When Sn2CGe [#156] is calculated with DFT (r2SCAN), the electronic DOS in a window of about ±0.4 eV centered on the Fermi energy is 0.190 states/eV per atom.
We ran WC on WMoGe2Si2 [#38] and found that its electronic DOS in a window of about ±0.4 eV centered on the Fermi energy is 0.202 states/eV per atom.
We ran DFT-PBE on Zr2CSi [#26] and found that its electronic DOS in a window of about ±0.4 eV centered on the Fermi energy is 0.306 states/eV per atom.
We ran rev-vdW-DF2 on Li_Cu in CuSn3O4 [#99] (substituted fraction x = 1/4) and found that its electronic DOS in a window of about ±0.4 eV centered on the Fermi energy is 0.195 states/eV per atom.
We ran rev-vdW-DF2 on a neutral N interstitial in Pt [Fm-3m] (27-atom cell) and found that its electronic DOS in a window of about ±0.4 eV centered on the Fermi energy is 1.231 states/eV per atom.
We ran DFT-PBEsol on Nb_Mo (next to 6 Si and 6 Ti) in ZrTi3Mo4Si8 [#5] (substituted fraction x = 1/8) and found that its electronic DOS in a window of about ±0.4 eV centered on the Fermi energy is 0.596 states/eV per atom.
We ran DFT-PBEsol on Zr2TiN3 [#164] and found that its electronic DOS in a window of about ±0.4 eV centered on the Fermi energy is 0.345 states/eV per atom.
When a neutral Nb-on-Ta antisite (site 5 of 5) in Ta5NbN6 [Pm] (24-atom cell) is calculated with r2SCAN+rVV10, the electronic DOS in a window of about ±0.4 eV centered on the Fermi energy is 0.103 states/eV per atom.
When Zr4Al2CN [#164] is calculated with WC, the electronic DOS in a window of about ±0.4 eV centered on the Fermi energy is 0.380 states/eV per atom.
When Ru substituting for Cu in Cu [Fm-3m] (1 in 27) is calculated with DFT-PBEsol, the electronic DOS in a window of about ±0.4 eV centered on the Fermi energy is 0.384 states/eV per atom.
We ran DFT (r2SCAN) on Mn3MgC [Pm-3m] and found that its electronic DOS in a window of about ±0.4 eV centered on the Fermi energy is 0.463 states/eV per atom, its spin polarization near EF is -20.16 % and its maximum atom-resolved spin moment is 3.444 Bohr magnetons.
We ran optB88-vdW on Bi_Mo in NbMoS4 [#187] (substituted fraction x = 1/4) (remark: doubtful) and found that its electronic DOS in a window of about ±0.4 eV centered on the Fermi energy is 0.517 states/eV per atom.
When Pb2Ti2P3F3 [#10] is calculated with DFT-PBEsol, the electronic DOS in a window of about ±0.4 eV centered on the Fermi energy is 0.474 states/eV per atom.
When TaFe2 [P63/mmc] is calculated with DFT (r2SCAN), the electronic DOS in a window of about ±0.4 eV centered on the Fermi energy is 0.856 states/eV per atom, the spin polarization near EF is 24.71 % and the maximum atom-resolved spin moment is 2.489 Bohr magnetons.
We ran DFT-PBE on Pd_Pt (4-fold site) in LaPt2Si2 [#129] (dopant: Pd, 12.5%) and found that its electronic DOS in a window of about ±0.4 eV centered on the Fermi energy is 0.488 states/eV per atom.
When CaAl2Si2 [#164] (+1% biaxial strain in the (0001) plane) is calculated with DFT-PBE, the electronic DOS in a window of about ±0.4 eV centered on the Fermi energy is 0.146 states/eV per atom.
We ran SCAN on Sb substituting for Se in MoReS3Se [P3m1] (under -3% of biaxial strain in the (0001) plane, 1 in 4) and found that its electronic DOS in a window of about ±0.4 eV centered on the Fermi energy is 0.214 states/eV per atom.
When N_C in TaMoC2 [#187] (substituted fraction x = 1/24) is calculated with DFT-PBE, the electronic DOS in a window of about ±0.4 eV centered on the Fermi energy is 0.482 states/eV per atom.
When Cd3Pr [Fm-3m] is calculated with SCAN (remark: not the ground state), the electronic DOS in a window of about ±0.4 eV centered on the Fermi energy is 1.233 states/eV per atom, the spin polarization near EF is 77.63 % and the maximum atom-resolved spin moment is 2.159 Bohr magnetons.
When neutral Zr_Ni in ZrNi2 [#227] (24-site supercell) is calculated with DFT-PBE, the electronic DOS in a window of about ±0.4 eV centered on the Fermi energy is 1.028 states/eV per atom.
When neutral Pd_Ni in PdNiSi2 [#26] (32-site supercell) is calculated with DFT-PBE, the electronic DOS in a window of about ±0.4 eV centered on the Fermi energy is 0.285 states/eV per atom.
When Ca2Pb3Sn2Sb [#115] is calculated with DFT (r2SCAN), the electronic DOS in a window of about ±0.4 eV centered on the Fermi energy is 0.447 states/eV per atom.
When hexagonal FeSe is calculated with PBE+D2, the electronic DOS in a window of about ±0.4 eV centered on the Fermi energy is 1.128 states/eV per atom, the spin polarization near EF is -46.61 % and the maximum atom-resolved spin moment is 2.388 Bohr magnetons.
When neutral Te_Ti (12-fold site) in Ti5Te4 [#87] (27-site supercell) is calculated with DFT-PBE, the electronic DOS in a window of about ±0.4 eV centered on the Fermi energy is 0.877 states/eV per atom.
When orthorhombic TiNiSi [Pnma] is calculated with DFT (LDA), the electronic DOS in a window of about ±0.4 eV centered on the Fermi energy is 0.567 states/eV per atom.
When In_Sn (site 2 of 4) in Sn2Ge2C [#8] (dopant: In, 25%) is calculated with DFT (r2SCAN), the electronic DOS in a window of about ±0.4 eV centered on the Fermi energy is 0.116 states/eV per atom.
We ran optB86b-vdW on ZrTiSi2 [#26] and found that its electronic DOS in a window of about ±0.4 eV centered on the Fermi energy is 0.371 states/eV per atom.
When Zr4Al2CS [#164] is calculated with DFT-PBEsol, the electronic DOS in a window of about ±0.4 eV centered on the Fermi energy is 0.481 states/eV per atom.
When TaNb3O8 [#47] is calculated with optB86b-vdW, the electronic DOS in a window of about ±0.4 eV centered on the Fermi energy is 0.467 states/eV per atom.
We ran DFT (r2SCAN) on K_Sr in CsCl-type SrCd (substituted fraction x = 1/16) and found that its electronic DOS in a window of about ±0.4 eV centered on the Fermi energy is 0.721 states/eV per atom.
When ZrAl [P4/mmm] is calculated with DFT-PBE, the electronic DOS in a window of about ±0.4 eV centered on the Fermi energy is 0.721 states/eV per atom, the intraband plasma frequency ωp (isotropic average) is 5.249 eV, the intraband plasma energy for polarisation parallel to the basal plane is 5.536 eV, the c-axis Drude plasma frequency is 4.621 eV, the product of resistivity and electron mean free path, averaged over directions is 9.758 10⁻¹⁶ Ω m² and the basal-plane resistivity scaling figure of merit (ρ0λ) is 8.671 10⁻¹⁶ Ω m².
When Bi_Sn (site 2 of 2) in Li2Sn5 [#127] (dopant: Bi, 10%) is calculated with DFT (r2SCAN) (remark: doubtful), the electronic DOS in a window of about ±0.4 eV centered on the Fermi energy is 0.294 states/eV per atom.